DFT results

Formula & Space group & System & Theory & Remark & Result & experiment \\
\hline
Ti$_2$PSb & #194 & +1% uniaxial strain along [11-20] & HSE & - & density of states N(E) averaged over approximately E$_F$ ± 0.2 eV 0.278 states/eV per atom; strain-induced change in total energy 0.808 meV per atom; tension-positive uniaxial stress 1.480 GPa & - \\
NiGe3S4 & Pmmm & - & GGA-PBEsol & - & magnetization M 0.01 μB/atom & - \\
Sc$_8$AsP$_3$S$_4$ & #166 & - & GGA-PBEsol & without LO-TO splitting & ω$_{max}$(Γ) 353 cm-1 & - \\
YRh$_2$Zn$_3$ & #191 & - & PET-OMAD-S (machine-learned potential) & - & formation enthalpy -0.57 eV per atom & - \\
GeC & #44 & - & vdW-DF2 & doubtful: it includes the strain energy of another functional's geometry & formation enthalpy 1.26 eV per atom & - \\
Sr$_6$AlInO$_2$ & #225 & -0.75% biaxial strain in the (001) plane & r²SCAN & - & density of states N(E) averaged over approximately E$_F$ ± 0.2 eV 0.852 states/eV per atom; strain-induced change in total energy 0.429 meV per atom; mean in-plane stress σ$_∥$ (positive = tensile) -0.334 GPa & - \\
TaCoIr & #194 & - & BEEF-vdW & - & atomic volume 14.2 Å³/atom & - \\
SrCa$_4$Ag$_5$ & #123 & -1% biaxial strain in the (001) plane & HSE & - & computed bandgap 0.00 eV & - \\
AlB2-type CrB$_2$ & - & - & rVV10 & - & computed bandgap 0.00 eV & band gap 0 eV (a metal, no gap) \\
Pt$_4$In & #74 & - & r²SCAN+rVV10 & doubtful & density of states N(E) averaged over approximately E$_F$ ± 0.2 eV 0.546 states/eV per atom & - \\
Ac$_2$OH$_4$ & #166 & - & TM & - & CBM effective mass 1.28 m0 & - \\
Sc2Fe3Ir & R-3m & spins 120° order & GGA-PBEsol & - & average nearest-neighbour interatomic distance 2.580 angstrom & - \\